Calculated properties

Within r2SCAN+rVV10, a (100) slab of tetragonal Co6Pd (I4/mmm, tetragonal) (5.1 Å thin film) (remark: doubtful: the cells may differ in a second way, such as a distortion that only some of them made, so their differences needn't come from the stated change) is found to have a density of states within about 0.2 eV of the Fermi level of 0.829 states/eV per atom and a spin polarisation near the Fermi level of -62.36 %.
The (10-10) surface of SrCa2MgAu4 (R-3m) (7.2 Å film) was studied in rMS-RPBEl (remark: doubtful), where its density of states within about 0.2 eV of the Fermi level equals 0.530 states/eV per atom.
The (110) surface of Sc5CoNi4 (P4/mmm) (4.4 Å film) was studied in HISS, where its density of states within about 0.2 eV of the Fermi level equals 0.470 states/eV per atom, its spin polarisation near the Fermi level equals -18.04 % and its largest spin moment on one atom equals 1.642 μB.
Within HISS, a (10-10) slab of trigonal SrAgCu2Sb2 (P-3m1, trigonal) (15.2 Å thin film) is found to have a density of states within about 0.2 eV of the Fermi level of 0.342 states/eV per atom.